DFT results

- Co4Ni (Immm), +2.4% (100) biaxial strain: DFT-r2SCAN lattice constant a 2.435 Å, lattice constant b 3.590 Å, lattice constant c 12.69 Å, density 8.818 g/cm³, mean distance to the nearest neighbour 2.435 Å, shortest distance from Ni to its first shell of neighbours 2.435 Å
- RuTe2 (Pa-3), at 1 GPa: DFT-r2SCAN lattice constant a 6.422 Å, density 8.934 g/cm³, mean distance to the nearest neighbour 2.659 Å, shortest distance from Te to its first shell of neighbours 2.659 Å, longest distance from Te to its first shell of neighbours 2.821 Å, change in volume -0.811 %; vs experimental value: RuTe2 (C2 (pyrite type), Pa-3) at ambient pressure: a = 6.37 Å (diffraction); RuTe2 (pyrite, Pa-3) at ambient pressure: density 9.066 g/cm³